Calculated properties

An O atom (neighbours Ga at 1.90 Å (which has 5 O), In at 2.12 Å (5 O), In at 2.17 Å (5 O), In at 2.35 Å (5 O); 3.16 Å from the defect) at an O vacancy (charge +2; the missing O was bonded to 2 In and 2 Zn; nearest metals In at 2.0 Å, Zn at 2.4 Å, In at 2.7 Å, Zn at 2.8 Å and In at 3.4 Å) in amorphous multicomponent oxide with In, Ga and Zn cations in a mole ratio of 4:1:1 was studied in HSE06 on r2SCAN geometries (remark: such values missed their lab check; a learned potential made the glass; includes a lasting rearrangement of the glass), where its C_Q(¹⁷O) equals 2.71 MHz and its electric field gradient asymmetry parameter equals 0.37.